Simulation summary

With HSE06, we obtain for yttrium substituting for germanium in alpha-quartz germanium(IV) oxide (charge +1, spin 1, about C1 symmetry, nucleus: O with 1 Ge at 1.71 Å and 1 Y at 2.07 Å, 2.78 Å from the atom with the most spin) (remark: a lower, rearranged state exists; the ground state is unsure) an integrated p spin density inside the atomic PAW sphere of 0.031 electrons. Calculations on an O atom (bonded to 4 In; 2.75 Å from the defect) at interstitial H (charge +1; as a hydroxyl; nearest metals In at 2.5 Å, In at 2.6 Å, In at 2.7 Å, In at 2.8 Å and Zn at 2.9 Å) in amorphous indium-zinc oxide (5:1 In:Zn) with LAK on r2SCAN geometries (remark: such values missed their lab check; a learned potential made the glass) yield a ¹⁷O quadrupole coupling constant (C_Q) of 2.52 MHz. With RPBE//rev-vdW-DF2, we obtain for the elementary step NH₃* → NH₂* + H* on the Ru(0001) surface precovered by 1.9 Me-amd nm⁻² (1.59 nm² cell, Me-amd: N,N'-dimethylacetamidinate) (remark: the clean surface's cell may differ in width) a transition-state destabilization relative to the clean surface, both energies referenced to the gas (positive = less stable) of 0.22 eV. Calculations on a V_O defect in the vicinity of the interface between a-Al₂O₃ and the (11-20) surface of ZnO (depth 5.3 Å in a-Al₂O₃ from interface 2, 3-fold Al-coordinated site, EF = EV(ZnO), O₂ molecule as reference) with HSE06 (remark: one site in one model; not checked against measurements) yield a formation energy (q = +1) of 3.51 eV and a formation energy (q = 0) of 6.01 eV.